{"compound": "hafnium tantalum vanadium carbide (HfTa2V3C6)", "space_group": "P4/mmm", "method": "GGA-PBEsol", "remark": "without LO-TO splitting", "highest optical phonon frequency at Γ [cm⁻¹]": 767}
{"compound": "Ge1 Ir1 La1 N1", "space_group": "P4/nmm", "method": "TM", "formation energy from the elements [eV/atom]": -0.97}